First-principles data

Q: What does HSE06+D3(BJ) give for the v_Cl (q = 0) defect in ThOHCl in R-3m (32-atom simulation cell, with respect to the elemental phases) (remark: doubtful: it includes the strain energy of another functional's geometry)?
A: The ΔE_f is 4.71 eV.

Task: estimate the r2SCAN result for Ti3AlO in Cmcm.
Answer: formation energy from the elements -1.40 eV atom⁻¹

Q: What does HSEsol give for Au9Ti in C2/m?
A: The calculated bandgap energy is 0.00 eV.

Q: What does r2SCAN give for Ga2Ag2ZrMg2 in C2/m?
A: The near-Fermi-level density of states (DOS, window half-width ≈ 0.4 eV) is 0.415 states/eV per atom.

Q: What does r2SCAN give for CaYAgS3 in C2/m?
A: The lattice constant a is 17.18 Å, the cell length b is 3.880 Å and the unit cell dimension c is 8.195 Å.

Q: What does HSE06@PBE give for a (001) slab of scheelite-type WBaO4 (6.3 Å thick film)?
A: The EA is 1.49 eV.

Task: estimate the HISS result for SnCdK2S4 in I-4.
Answer: calculated direct band gap 3.459 eV

Task: estimate the r2SCAN result for LaAlSiO5 in C2/c (remark: doubtful: two programs disagree under PBEsol).
Answer: average electron effective mass 7.69 m₀

Task: estimate the r2SCAN result for Be substituting for B in CdB2GeO6 in R-3 (1 in 8).
Answer: lattice constant a 4.715 Å, unit cell dimension c 15.20 Å, average distance from the dopant site to its 3 nearest neighbors 1.514 Å and relative change in volume per atom 0.635 %

Q: What does PBEsol give for a (100) slab of NiRhNb in Amm2 (9.6 Å thick film)?
A: The near-Fermi-level density of states (DOS, window half-width ≈ 0.2 eV) is 0.811 states/eV per atom.

Q: What does revTPSS give for MoKCs2Br3Cl3 in Fmm2 (remark: doubtful: it includes the strain energy of another functional's geometry)?
A: The formation energy from the elements is -1.45 eV atom⁻¹.

Task: estimate the HSE06 result for a (010) slab of VNb2Se4 in C2/m (8.6 Å thick film) (remark: not the ground state).
Answer: magnetic moment per atom 0.43 μB/atom

Task: estimate the HSE06+D3(BJ) result for a nanosheet of ordered Sn0.5Ge0.5S0.5Se1.5 in Cm (2 monolayers).
Answer: calculated bandgap energy 0.86 eV

Q: What does LDA give for Pd substituting for Rh in RhCo2 in Fd-3m (1 in 8) (remark: doubtful: the average over energy may be far from the value at the Fermi level itself, and can even change the other way)?
A: The spin polarization near E_F is -54.78 %.

Q: What does r2SCAN give for the (010) surface of In2GaSb3 in Imm2 (6.8 Å film)?
A: The VBM depth below vacuum is 4.68 eV.

Q: What does SG4 give for the Nb_i (q = 0) defect in InNb4SiC2 in P-6m2 (32 atoms per supercell)?
A: The near-Fermi-level density of states (DOS, window half-width ≈ 0.4 eV) is 0.423 states/eV per atom.